ωB97M-V//r2SCAN+rVV10 run on SiMe3F adsorbed on amorphous SiO2 with 4.1 OH per nm², 0.69 intact molecules per nm² (remark: the same calculation in r2SCAN+rVV10 missed its lab check; one small patch, and a learned potential made the glass; the surface is metastable, as it has a lower form) finished: adsorption energy (negative if bound) = -0.90 eV
PBEsol ΔSCF on r2SCAN+rVV10 geometries run on clean (0001)-oriented α-Al₂O₃ surface, F atom (bonded to Mo, and to Al of the surface; one of 2 alike) of intact adsorbed MoF6, at a coverage of 0.73/nm² (remark: its lab check passed, but had no case like this; partly dissociated, with a bond stretched by over 18%; at best metastable, as a reacted form is lower; a bond of the surface opens) finished: binding energy Eb of the fluorine 1s level with respect to the vacuum level of the surface without adsorbates (calibrated to one measured line) = 690.95 eV
HSE06 run on YAG (Y3Al5O12) (space group Ia-3d), interstitial Ti (remark: a lower state may be missing; a charge may not be stable; the carriers may be the host's own; a further charge may be stable; this method missed its lab check) finished: lowest value of q among the stable charge states = -2 e
r2SCAN+rVV10 run on acetylacetone (enol) adsorbed on bare rutile TiO2(110), 0.87 intact molecules per nm² (remark: depends on the slab's thickness; at best metastable, as a reacted form is lower in r2SCAN+rVV10) finished: adsorption energy (negative if bound) = -1.71 eV
PBEsol run on hexagonal TaSi₂ (tantalum disilicide) (space group P6₂22), disorder due to antisite defects, S_LRO = 0.90, versus 1 for the ordered crystal and 0 for random site occupancy finished: mass density = 9.06 g/cm3, relative volume difference from the pristine crystal with the same number of sites (uncertain by 0.5 percentage points or more) = 1.2 %
scalar-relativistic r2SCAN run on an isolated pair of neutral Br and Tc atoms, lowest electronic state found, spin-unrestricted finished: net number of unpaired electrons at 0.7 Å = 2, net number of unpaired electrons at 0.8 Å = 2, net number of unpaired electrons at 0.9 Å = 2, net number of unpaired electrons at 1 Å = 2, net number of unpaired electrons at 1.1 Å = 2, net number of unpaired electrons at 1.2 Å = 0.00
r2SCAN run on H interstitial in amorphous In-Ga-Zn-O (In:Ga:Zn = 2:1:3), N = 162 atoms, sample 2 (remark: a learned potential made the glass; not checked against measurements) finished: average relative energy across all O sites, with the most stable configuration found as zero, charge +1 = 0.94 eV, SD of the energy over all O sites, q = +1 = 0.41 eV
ωB97M-V//ωB97X-D3(BJ) run on gas-phase ion-pair formation e⁻ + InBr3(NHMe2) → InBr2(NHMe2)⁺ + Br⁻ + e⁻ (remark: not checked against measurements) finished: thermochemical threshold at 0 K = 6.84 eV